Simulation summary

Task: estimate the r²SCAN+SOC result for the point defect Sb_Si (9-fold site) in Rh6MgSi4 (P-6m2, hexagonal) (site fraction 1/12) (remark: doubtful: it includes the strain energy of another functional's geometry).
Answer: substitution energy 1.74 eV

Q: What does r²SCAN+SOC give for the point defect Be_Ir in IrGe4 (P3121, trigonal) (site fraction 1/6) (remark: doubtful: it includes the strain energy of another functional's geometry)?
A: The substitution energy is 3.24 eV.

Q: What does PBEsol give for the point defect Zn_Al in AlCuPt2 (P4/mmm, tetragonal) (site fraction 1/8)?
A: The substitution energy is 1.18 eV.

Task: estimate the HSE06 result for Pb substituting for Ge (next to 2 Ge, 4 Mo and 5 Ti) in Ti4Mo2Ge5 (C2/c) (1 in 20).
Answer: substitution energy 2.22 eV

Task: estimate the r2SCAN result for the point defect S_As in AgRaLiAs2 (I-4m2, tetragonal) (site fraction 1/10).
Answer: substitution energy -1.21 eV

Task: estimate the SCAN result for the point defect Na_Li in TlLiCs2Cl6 (Fm-3m, cubic) (site fraction 1/4) (remark: doubtful: it includes the strain energy of another functional's geometry).
Answer: substitution energy -0.06 eV

Q: What does r2SCAN give for the point defect Cu_Zn (site 1 of 6) in Zn6Mg2S7Se (Cm, monoclinic) (site fraction 1/12)?
A: The substitution energy is 1.96 eV.

Task: estimate the PBEsol result for the point defect Hg_Ag (site 2 of 2) in SnAg2BaS3Se (P1, triclinic) (site fraction 1/8).
Answer: substitution energy 0.65 eV

Q: What does MACE-MPA-0 (machine-learned potential) give for the point defect Pt_Pd (site 1 of 3) in Pd4La3Ca3 (C2, monoclinic) (site fraction 1/12)?
A: The substitution energy is -0.71 eV.

Task: estimate the LDA result for the point defect Cl_S (site 3 of 3) in Hg6S5Te (C2, monoclinic) (site fraction 1/15) (remark: doubtful: it includes the strain energy of another functional's geometry).
Answer: substitution energy -0.71 eV

Task: estimate the PET-OMAD-S (machine-learned potential) result for the point defect Sn_Al in Al4RhMg2Ge2 (C2/m, monoclinic) (site fraction 1/16).
Answer: substitution energy 0.91 eV

Task: estimate the MACE-MPA-0 (machine-learned potential) result for the point defect Cl_C (next to 4 Hf, 1 Nb and 1 Ta) in NbTaHf2C4 (I4/mmm, tetragonal) (site fraction 1/16).
Answer: substitution energy 1.97 eV

Task: estimate the r²SCAN+SOC result for the point defect Mo_Nb in NbTiCN (I41md, tetragonal) (site fraction 1/8) (remark: doubtful: it includes the strain energy of another functional's geometry).
Answer: substitution energy 1.66 eV

Q: What does PBEsol give for the point defect Hf_La in monoclinic TaLaO4 (site fraction 1/4)?
A: The substitution energy is 2.02 eV.

Task: estimate the r2SCAN result for the point defect Ca_Pt (4-fold site) in Pt2Si (P31m, trigonal) (site fraction 1/18).
Answer: substitution energy -0.02 eV

Task: estimate the PBEsol result for the point defect Si_P in a sheet of GeP (site fraction 1/18).
Answer: substitution energy 1.41 eV